crystal, system, method, result
"sphalerite-structure AlN:(Ga,Y) with 12.5 at.% Ga and 12.5 at.% Y relative to all cations", "stress-free, one quasi-random Al36Ga6Y6N48 cell", r²SCAN+rVV10, average effective coordination number of Al 4.0; mean bond length at Al sites 1.904 Å; average effective coordination number of Y 4.0; mean bond length at Y sites 2.196 Å; average effective coordination number of Ga 4.0; mean bond length at Ga sites 1.962 Å
layered hexagonal (held flat) AlN with Ca on 8.33% of the cation sites and Ti on 8.33% of the cation sites, "clamped to the wurtzite phase's (0001) plane at 0% biaxial strain, one quasi-random Al40Ca4Ti4N48 cell", r²SCAN+rVV10, average effective coordination number of Al 3.5; mean bond length at Al sites 1.836 Å; average effective coordination number of Ca 4.5; mean bond length at Ca sites 2.144 Å; average effective coordination number of Ti 4.2; mean bond length at Ti sites 1.920 Å